{"formula": "monoclinic GaRe₂C", "sg": "C2/m", "xc": "RPA@r²SCAN", "formation energy [eV per atom]": 0.29}
{"formula": "orthorhombic Au₅Mn₂Si", "sg": "Pbam", "xc": "optB86b-vdW", "remark": "doubtful: it includes the strain energy of another functional's geometry", "formation energy [eV per atom]": 0.06}